When Al3AsSb2 (space group P3m1, No. 156) is calculated with HSE06@PBE, the calculated E_gap is 1.05 eV.

We ran HSE06@PBE on cubic perovskite HgCsF3 (space group Pm-3m, No. 221) (at 2.5 GPa) and found that its calculated E_gap is 2.58 eV.

When CsICl2 (cesium dichloroiodide) (space group R-3m, No. 166) is calculated with PBEsol0, the calculated E_gap is 3.98 eV.

We ran HSE06@PBE on InGa2AlAs4 (space group P-42m) and found that its calculated E_gap is 1.19 eV.

We ran WC on AlB2-type TaB2 (space group P6/mmm) (-3% biaxial strain in the (11-20) plane) and found that its calculated E_gap is 0.00 eV. Experimentally, unstrained TaB2 (P6/mmm) has a band gap of 0 eV (metallic, no gap).

We ran hybrid DFT (HSE06) on ZnNaAs (space group P4/nmm, No. 129) (on the lattice of NaFeAs) and found that its calculated E_gap is 1.59 eV.

We ran optB88-vdW on MoSiC2 (space group P-4m2) and found that its calculated E_gap is 0.00 eV.

When hexagonal Li3P (space group P63/mmc) (-2% biaxial strain in the (0001) plane) is calculated with GW (G0W0@PBE), the calculated E_gap is 1.35 eV.